Simulation summary

| formula | system | method | remark | result |
|---|---|---|---|---|
| the reaction Zr(N(CH3)2)2* → Zr(N(CH3)2)* + N(CH3)2* on Al-terminated D023-ZrAl3(110) | - | RPBE//rev-vdW-DF2 | a much lower path may exist; no saddle was found on the path | activation energy along the proposed path, from the adsorbed reactant 1.06 eV |
| decomposition of adsorbed Zn(C2H5)2 to adsorbed Zn(C2H5) and adsorbed C2H5 on Mo(110) with 10.7 preadsorbed F atoms per nm² | 1.12 nm² cell | r²SCAN+rVV10//rev-vdW-DF2 | the same calculation in rev-vdW-DF2 missed its lab check on clean surfaces' barriers; the layer rearranges into a higher form than its reference, and a lower one may exist; an adsorbed state may be short-lived; the layer has a lower arrangement that the search missed; no saddle, as the path falls straight to the products | activation energy along the proposed path, from the adsorbed reactant 0.14 eV |
| reaction CuI* → Cu* + I* on Al-terminated θ-CuAl2(001) precovered with 6.8 CH3 per nm² | 1.46 nm² cell | r²SCAN+rVV10//rev-vdW-DF2 | the same calculation in rev-vdW-DF2 missed its lab check on clean surfaces' barriers; the surface itself rearranges; the layer rearranges into a higher form than its reference, and a lower one may exist; no saddle, as the path falls straight to the products; the top lies below the separated reactants or products | activation energy along the proposed path, from the adsorbed reactant -0.03 eV; Ea,app along the proposed path (gas-phase reactant as reference) -3.22 eV |
| reaction Si2H6* → 2 SiH3* on Ni/Si-terminated NiSi(111) precovered with 1.9 (EtCp) per nm² | 1.54 nm² cell | optB88-vdW//rev-vdW-DF2 | the same calculation in rev-vdW-DF2 missed its lab check on clean surfaces' barriers; the barrier may be far too high, as the top wasn't joined to the reactant; no saddle, as the path falls straight to the products | activation energy along the proposed path, from the adsorbed reactant 0.84 eV; proposed-path peak energy vs. separately adsorbed products 2.21 eV |
| elementary step Al(CH3)3F* + * → Al(CH3)3* + F* on Ru(0001) | - | RPBE//rev-vdW-DF2 | a bond is so stretched that an adsorbate may be little more than its pieces; a pose with a barely broken bond is lower; no saddle was found on the path; further bonds break past the saddle; the top lies below the separated reactants or products | activation energy along the proposed path, from the adsorbed reactant 1.21 eV |
| the reaction O2* → 2 O* on Si/Ti-terminated C54-TiSi2(131) (axes a < b < c) | - | rev-vdW-DF2 | this method missed its lab check; it probably has a faster way to split; no saddle, as the path falls straight to the products; the top lies below the separated reactants or products | activation energy along the proposed path, from the adsorbed reactant -0.03 eV; Ea,app along the proposed path (gas-phase reactant as reference) -3.23 eV |
| reaction Al(dmap)I2* → Al(dmap)I* + I* on Al-terminated NiAl(100) | dmap: 1-dimethylamino-2-propoxide | rev-vdW-DF2 | this method missed its lab check; no saddle, as the path falls straight to the products | activation energy along the proposed path, from the adsorbed reactant 0.06 eV; Ea,app along the proposed path (gas-phase reactant as reference) -2.87 eV |
| the reaction Al(CH3CH(CH2)CH3)(EtCp)* → Al(CH3CH(CH2)CH3)* + (EtCp)* on Al-terminated Ni2Al3(10-11) | - | r²SCAN+rVV10//rev-vdW-DF2 | the same calculation in rev-vdW-DF2 missed its lab check; an adsorbate's ring lies on the surface, and has nearly left its metal; no saddle, as the path falls straight to the products | activation energy along the proposed path, from the adsorbed reactant 0.13 eV |